Al₄Fe₃Mn₂ (P-3m1, trigonal), (10-10) face, slab thickness = 7.1 Å / r²SCAN / density of states N(E) averaged over approximately EF ± 0.2 eV 0.568 states/eV per atom / near-EF spin polarization -32.67 % / largest atomic spin magnetic moment 3.812 Bohr magnetons
Ca2Ag (Pnma), (110) surface, 5.3 Å film / GGA-PBEsol / E_surf 0.59 J m⁻²
Pt₅Co (P4/mmm, tetragonal) / SevenNet-0 (machine-learned potential) / Hill-averaged shear modulus GH 56.93 GPa / modulus of elasticity (Hill average) 156.8 GPa / single-crystal elastic constant C11 365.4 GPa / single-crystal elastic constant C12 108.7 GPa / single-crystal elastic constant C13 184.2 GPa / single-crystal elastic constant C33 236.4 GPa
CrTi₈WC₁₀ (C2/m, monoclinic), neutral Ti vacancy (V_Ti) (site 2 of 4), 40-site supercell / r²SCAN / density of states N(E) averaged over approximately EF ± 0.4 eV 0.279 states/eV per atom / near-EF spin polarization 11.44 % / net μ_spin per cell 3.578 Bohr magnetons / largest atomic spin magnetic moment 2.035 Bohr magnetons